According to optB88-vdW on rev-vdW-DF2 geometries, an ordered monolayer of the thiol C6HF5S (R-SH → RS* + H*, R = pentafluorophenyl, H* on a surface anion) on clean GaN(10-10) surface (3.04 molecules/nm², 1 per cell) (remark: this kind of calculation missed its lab check; such changes were mostly too negative) has a coating-induced work function change Δφ from the vacuum level shift under flat-band conditions of 0.47 eV. According to r²SCAN+rVV10, CoCp(CO)2 adsorbed on W(110), with half a layer of O in threefold hollows (2×1) (molecular adsorbate, areal density 0.88 nm⁻²) (remark: at best metastable, as a reacted form is lower in r2SCAN+rVV10) has a net atoms-in-molecules (Bader) charge on the adsorbate of -1.56 e and a work function change upon adsorption of -0.83 eV.